Q: What does r2SCAN+rVV10//rev-vdW-DF2 give for Al(N(CH3)2)2(MeCp) adsorbed on Al-terminated D023-ZrAl3(110) (remark: the same calculation in rev-vdW-DF2 missed its lab check on binding energies)?
A: The adsorption Gibbs free energy ΔG_ads(T, p) at T = 200 °C and p = 10 Pa, harmonic approximation is -1.47 eV, the adsorption Gibbs free energy ΔG_ads(T, p) at T = 300 °C and p = 10 Pa, harmonic approximation is -1.12 eV and the adsorption Gibbs free energy ΔG_ads(T, p) at T = 400 °C and p = 10 Pa, harmonic approximation is -0.77 eV.

Q: What does transition-state theory on rev-vdW-DF2//r2SCAN+rVV10 give for the ligand transfer F* + TiCl4 → Cl* + TiFCl3, which hands Cl to the added Al atom (originally bonded to 5 F; already with 1 Cl in place of as many F) on α-AlF₃(011̄2) carrying one AlF₃ adspecies (1.92 nm² cell) (remark: r2SCAN+rVV10 missed its lab check on barriers; a higher saddle may lie on the way; a lower path may exist; the barrier may be largely the molecule's release from another site; the products lie above the transition state)?
A: The log10 r (r in s⁻¹ per free site) from the gas phase at 1 Torr, 250 °C is -0.2, the log10 r (r in s⁻¹ per free site) from the gas phase at 1 Torr, 350 °C is 0.3, the log10(k/s⁻¹) from the adsorbed state at 150 °C is -2.3, the log10(k/s⁻¹) from the adsorbed state at 250 °C is 1.1 and the log10(k/s⁻¹) from the adsorbed state at 350 °C is 3.4.

Q: What does rev-vdW-DF2 give for the band of the O-H stretch of weakly hydrogen-bonded OH bonded to Si (3 modes per cell) at the reacting site after the step O-SiMe3* + SiCl4 → O-SiCl3* + SiMe3Cl (earlier: SiMe3(NMe2) binds at O-H and loses NMe2 as HNMe2) on hydroxylated α-cristobalite SiO₂(101) (single silanols, 4.9 OH/nm²) (1.6 nm² cell) (remark: not checked against measurements; the product may have lower forms)?
A: The infrared intensity per cell for polarization perpendicular to the surface is 91 km/mol.

Task: estimate the B3LYP-D4/C-PCM result for the first transition state in the aqueous cleavage of the Si-O bond of Si(CF3)(OH)2-OSiH3 (a cluster model of a low-k film or a silane's monolayer) by HF2⁻ (3 further explicit waters, etchant at 1 mol/L, associative path; at this point: Si-F forms).
Answer: length of the Si–O bond to the leaving group 1.637 Å, imaginary frequency (absolute value) 132 cm⁻¹, forming Si–F bond distance 2.220 Å and angle between the incoming and leaving groups at the reaction center 82 deg

Task: estimate the DD-r2SCAN result for aluminum incorporated on the silicon sublattice paired with a silicon antisite on the nitrogen site in beta-trisilicon tetranitride (on the N site with 3 Si neighbours at a mean 1.74 Å, net spin 0 μB at charge 0 and 1 μB at charge -1, in a metastable form at charge 0) (remark: a lower electronic state was found; one charge is never the lowest (negative U); the pair isn't bound at some charges; such barriers missed their lab check, and real ones can be far lower).
Answer: classical electron capture barrier at charge 0 from the configuration coordinate diagram 1.35 eV, activation barrier for capture of an electron at charge 0, Marcus model 0.91 eV and Marcus barrier for valence-band hole capture by the -1 charge state 0.90 eV

Q: What does r2SCAN+rVV10//rev-vdW-DF2 give for SiH₃CH₃* dissociation into SiH₂CH₃* and H* on the Si-terminated (112) surface of tetragonal MoSi₂ with 8.1 preadsorbed Cl atoms per nm² (1.24 nm² cell) (remark: the same calculation in rev-vdW-DF2 missed its lab check on clean surfaces' barriers; the layer has a lower arrangement that the search missed; the surface itself rearranges; the layer rearranges into a higher form than its reference, and a lower one may exist; may include a further rebuilding of the surface)?
A: The apparent activation barrier, referenced to the gas-phase reactant is 1.26 eV.

Task: estimate the HSE06 result for zirconium incorporated on the aluminum sublattice paired with zirconium incorporated on the aluminum sublattice in alpha-aluminum(III) oxide (charge -1, spin 1/2, about Ci symmetry, nucleus: Al with 6 O at 1.82 to 1.99 Å, 3.24 Å from the atom with the most spin, mean of 2 alike) (remark: the isotropic part lacks core polarization).
Answer: aluminum-27 A-tensor principal value closest to zero 20.5 MHz, ²⁷Al principal hyperfine constant A_ii (middle in magnitude) 20.7 MHz and principal ²⁷Al hyperfine coupling of largest magnitude 21.9 MHz

Task: estimate the HSE06 on r2SCAN geometries result for a Ga atom (with a share of the trapped electrons; neighbours O at 1.83, 1.88 and 1.93 Å; nearest metal Ga at 2.45 Å; 1.48 Å from the defect) at an O vacancy with one H 2.1 Å away (charge -1; as H on metal; the missing O was bonded to 3 Ga; the metals nearest to the vacant site are Ga at 1.5 Å, Ga at 1.6 Å, Ga at 2.1 Å, Ga at 3.2 Å and Zn at 3.3 Å) in amorphous gallium zinc oxide with an atomic Ga:Zn ratio of 5:1 (remark: such values missed their lab check; a learned potential made the glass; metals trap two of the electrons).
Answer: ⁷¹Ga QCC (C_Q) 20.1 MHz and asymmetry parameter η of the electric field gradient tensor 0.49

Task: estimate the r²SCAN result for Mg on Hf's site next to Ti on Hf's site in monoclinic HfO2 (P21/c) (in its lowest form at each charge) (remark: its two charges lie on unlike sites or axes; not checked against measurements).
Answer: trap level E_t − E_v (0/2-) 0.53 eV, pressure coefficient of ε(0/-2) − E_V 10 meV/GPa and d(E_C − E_T)/dp, 0/-2 level -5 meV/GPa

Q: What does r²SCAN give for a Ga atom (bonded to 4 O; 3.82 Å from the defect) at an O vacancy (charge 0; the missing O was bonded to 2 Ga and 1 Zn; nearest metals Ga at 1.6 Å, Ga at 1.7 Å, Zn at 2.7 Å, Ga at 3.4 Å and Zn at 3.5 Å) in In-Ga-Zn oxide (amorphous, 2:3:1 metal atomic ratio) (remark: not checked against measurements; a learned potential made the glass; with the core hole its sign may differ)?
A: The initial-state contribution to the Ga 1s binding energy shift from the average over Ga atoms in the defect-free film is 0.14 eV and the initial-state gallium 1s core-electron binding energy minus that of the same atom without the defect is 0.04 eV.

Q: What does rev-vdW-DF2 give for CH₃CHI on I/Mo(110) at an I precoverage of 5.3 atoms/nm² (1.12 nm² cell) (remark: the layer rearranges into a higher form than its reference, and a lower one may exist)?
A: The net Bader charge of the adsorbate is -0.43 e, the ΔΦ (after minus before adsorption) is -0.12 eV and the highest-frequency harmonic mode of the adsorbate is 3014 cm⁻¹.

Task: estimate the r2SCAN on PBEsol geometries result for antisite disorder in PtAl2 (Fm-3m) (long-range order parameter 0.00, where 1 is ordered and 0 random) (remark: the lattice partly rebuilt itself on relaxing; a cell changed shape, which a film might not allow).
Answer: approximate relative contribution of aluminum to the PDOS at E_F 30 % and approximate relative contribution of platinum to the PDOS at E_F 70 %

Task: estimate the rev-vdW-DF2 result for the reaction SiF2N(CH3)2* → N(CH3)2* + SiF2* on Si/Ti-terminated Ti5Si3(0001) (remark: not checked against measurements; the program warned about an electronic state).
Answer: energy of reaction with all species adsorbed separately -0.09 eV

Task: estimate the r2SCAN on HSE06 geometries result for hafnium incorporated on the yttrium sublattice paired with nitrogen incorporated on the oxygen sublattice in cubic yttrium sesquioxide (#206) (charge -1, spin 1/2, on the Y site with 6 O at a mean 2.28 Å, about C1 symmetry, nucleus: O with 4 Y at 2.21 to 2.28 Å, 4.15 Å from the atom with the most spin) (remark: in a test radical the isotropic part was over 25% off the all-electron value).
Answer: ¹⁷O isotropic hyperfine coupling constant -17.0 MHz and A_dip(¹⁷O) (A∥ = A_iso + 2A_dip) -3.66 MHz

Task: estimate the B3LYP-D4/C-PCM result for Ge-O bond scission by aqueous OH⁻ in GeF₃-OSi(OH)₃ (a model cluster for Ge silicate) (3 further explicit waters, etchant at 1 mol/L, associative path) (remark: this method missed its lab check).
Answer: Gibbs free energy increase at 25 °C between the two points that define the ωB97M-V barrier 34.7 kJ/mol

Q: What does ωB97M-V/SMD//B3LYP-D4 give for the intermediate in the aqueous cleavage of the Si-Si bond of Si(OH)2-Si on an edge of a ten-atom cage cut from silicon and capped with H, as on a (100) face (a cluster model of silicon) by HF with H3O⁺ (3 further explicit waters, etchant at 1 mol/L, its parts already together, associative path; at this point: adduct)?
A: The WBI(Si–Si_leaving) is 0.73, the q_IAO(central Si) is 1.28 e, the IAO partial charge of the leaving silicon atom is -0.19 e and the bond order (Wiberg) of the new Si–F linkage is 0.42.

Q: What does r²SCAN give for diffusion of fluorine in bulk iridium (remark: this method missed its lab check)?
A: The F_Ir–V_Ir pair migration barrier is 2.64 eV and the F interstitial migration energy barrier is 1.59 eV.

Task: estimate the DD-r2SCAN result for a phosphorus antisite on the gallium site in zinc-blende gallium monophosphide (net spin 0 μB at charge +2 and 1 μB at charge +1) (remark: such values missed their lab check).
Answer: vertical PL energy, conduction band electron captured by the defect at q = +2 0.98 eV, E_opt (vertical), electron photoionization to the conduction band from charge +1 1.84 eV, vertical emission energy for recombination of a valence band hole with the defect in charge state +1 0.51 eV and vertical optical transition energy for hole ionization at q = +2 1.37 eV

Q: What does r2SCAN with a full core hole give for an O atom (neighbours Zn at 2.03 Å (which has 5 O), In at 2.09 Å (3 O), In at 2.11 Å (5 O), Zn at 2.14 Å (4 O); 2.93 Å from the defect) at an O vacancy (charge 0; the missing O was bonded to 3 In and 1 Zn; nearest metals In at 1.2 Å, Zn at 2.1 Å, In at 2.3 Å, In at 3.1 Å and In at 3.2 Å) in amorphous indium zinc oxide with an atomic In:Zn ratio of 1:2 (1 eV broadening, energy scale calibrated to ZnO's measured peak) (remark: not checked against measurements; a learned potential made the glass; the structure isn't a minimum in HSE06)?
A: The O K-edge XANES peak height (absolute cross section, peak 1 of 2) is 1.10 Mb and the oxygen K-edge photoabsorption cross section at peak 2 of 2 is 0.44 Mb.

Task: estimate the r2SCAN on HSE06 geometries result for carbon incorporated on the boron sublattice paired with silicon incorporated on the boron sublattice in hexagonal boron nitride (at the measured lattice, charge +1, spin 1/2, about C1 symmetry, nucleus: C with 3 N at 1.34 to 1.38 Å, part of the defect, 2.66 Å from the atom with the most spin) (remark: in a test radical the isotropic part was over 25% off the all-electron value).
Answer: isotropic ¹³C hyperfine coupling constant 8.26 MHz and axial component b of the carbon-13 hyperfine tensor (A∥ = a + 2b) 5.08 MHz

Q: What does harmonic transition-state theory on optB88-vdW//rev-vdW-DF2 give for the reaction AlH3(N(CH3)3)* → AlH3* + N(CH3)3* on Al/Sc-terminated Al3Sc(111) precovered with 3.4 N(CH3)2 per nm² (1.16 nm² cell) (remark: the same calculation in rev-vdW-DF2 missed its lab check on clean surfaces' barriers; the layer rearranges into a higher form than its reference, and a lower one may exist; only an estimate, as no saddle converged; may be too fast, as any rise to the separated fragments isn't counted)?
A: The log10 of the probability of reaction per impinging gas molecule at 300 °C, provided the layer does not block it is -2.9.

Task: estimate the PBEsol on r2SCAN geometries result for palladium incorporated on the ruthenium sublattice in RuTi (#221) (rich limits set by the pure elements or spontaneous vacancies, ignoring other compounds) (remark: not checked against measurements).
Answer: heat of solution of bulk palladium at the Ru-rich limit 0.71 eV and heat of solution of bulk palladium at the Ti-rich limit -0.80 eV

Task: estimate the RPBE//r2SCAN+rVV10 result for the reaction NH3(g) → NH2* + H* (dissociative adsorption; NH2 goes to the In atom and H to the P atom) at two bonded surface atoms (bare In and bare P) on clean InP(110) (1.47 nm² cell) (remark: not checked against measurements).
Answer: E_ads before reaction (negative = bound) -0.71 eV, final-state energy referenced to the separated reactants 0.99 eV and reaction energy from separated reactants to product at the most stable site found 0.29 eV

Task: estimate the PBEsol ΔSCF on r2SCAN+rVV10 geometries result for a C atom (in CH3; bonded to 3 H, and to Ru of the surface) of reacted ZnMe2 (split into CH3Zn (on Ru) and CH3 (on Ru)) on Ru(0001)-(2×2) with 0.25 ML of O in hcp sites (coverage 0.99 per nm²) (remark: not checked against measurements; other products may be lower).
Answer: ΔBE(C 1s) + Φ(adsorbate-free surface), relative to C coordinated to 3 H and one Zn in gaseous ZnMe2 -1.92 eV

Task: estimate the HSE06 result for zinc incorporated on the gallium sublattice in ordered Ga₀.₂₅Al₀.₇₅P (#215) (an ordered alloy, with the pure elements as reservoirs) (remark: not checked against measurements).
Answer: formation energy with the Fermi level at midgap 0.68 eV, favoured charge state with the Fermi energy at the middle of the band gap -1 e and formation energy E_f of the defect with charge -1 for a Fermi level at the top of the valence band 1.83 eV

Q: What does PBEsol ΔSCF on r2SCAN+rVV10 geometries give for a Zr atom (in C9H24N3Zr; bonded to 3 N, and to N of the surface) of the adsorbed product of the step Zr(NEtMe)4 → Zr(NEtMe)3* + NEtMe* on bare TiN(100) (coverage 0.86 per nm²) (remark: its lab check passed, but had no case like this; its calibration, in a metal, may not carry over; the product may have lower forms; less sure for a transition metal in a compound)?
A: The Zr 3d5/2 binding energy (referenced to the Fermi level, calibrated to one measured line) is 179.97 eV.

Q: What does LAK on r2SCAN geometries give for an O atom (bonded to 1 Ga and 2 Zn; 2.79 Å from the defect) at interstitial H (charge -1; as a hydroxyl; nearest metals Zn at 2.3 Å, Ga at 2.5 Å, Ga at 3.1 Å, Zn at 3.4 Å and Ga at 3.4 Å) in amorphous Ga-Zn oxide (Ga:Zn = 2:1) (remark: such values missed their lab check; a learned potential made the glass; metals trap two of the electrons)?
A: The oxygen-17 quadrupolar coupling C_Q is 5.49 MHz.

Q: What does r2SCAN+rVV10 give for a C atom (in C2H5; bonded to 2 H and C, and to Ag of the surface) of the adsorbed product of the step ZnEt2 → ZnEt* + Et* on bare Ag(111) surface (coverage 0.87 per nm²) (remark: the product may have lower forms)?
A: The bond distance R(C–H) is 1.09 Å, the r(C-C) is 1.52 Å, the carbon–silver bond distance to the surface is 2.21 Å and the height h above the top non-H atom of the adsorbate-free slab is 2.3 Å.

Task: estimate the LAK on r2SCAN geometries result for an O atom (bonded to 4 Zn; 3.64 Å from the defect) at an O vacancy holding two H (charge +2; as one H on metal and a hydroxyl; the missing O was bonded to 2 Ga and 1 Zn; nearest metals Ga at 1.8 Å, Ga at 1.9 Å, Zn at 2.6 Å, Zn at 3.2 Å and Ga at 3.4 Å) in amorphous In-Ga-Zn oxide (In:Ga:Zn = 1:3:6) (remark: such values missed their lab check; a learned potential made the glass).
Answer: oxygen-17 quadrupolar coupling C_Q 1.89 MHz

Q: What does PBE0-D3(BJ) on r2SCAN+rVV10 geometries give for the reaction Mg-O + NH3 → Mg-NH2 + H-O of one molecule with one Mg-O bond in CaMgSi₂O₆ glass (at one 1.97 Å bond picked for a low product, with the attacked Mg bonded to 4 O, and the leaving O to 1 Si and 2 Mg at angles of 112° and 125° to the bond) (remark: a learned potential made the glass; the attacked bond doesn't fully break)?
A: The calculated transition-state band gap at Γ is 6.41 eV and the calculated zone-centre energy gap of the cell at the product geometry is 6.17 eV.

Q: What does PBEsol give for diffusion of the B interstitial or interstitialcy along the Σ3 (112)[1-10] symmetric tilt grain boundary in diamond-cubic Si (charge +1) (remark: not checked against measurements; no finite-size charge correction)?
A: The migration barrier E_m, [11̄0] direction is 1.64 eV, the migration barrier E_m, [111̄] direction is 1.73 eV and the lowest-direction migration energy relative to bulk is 0.51 eV.

Task: estimate the rev-vdW-DF2//r2SCAN+rVV10 result for Si₂H₆ on the fluorinated (111) surface of bixbyite In₂O₃ carrying 3.4 bridging F atoms per nm² (coverage 0.56 per nm², reacted: split into 2 × SiH3 (on O), 1 Si-Si bond opened) (remark: not checked against measurements; electrons probably enter the slab's conduction band, so it's sensitive to the cell and method; other products may be lower).
Answer: ΔE_ads, reactive, from the gas phase (exothermic < 0) -2.75 eV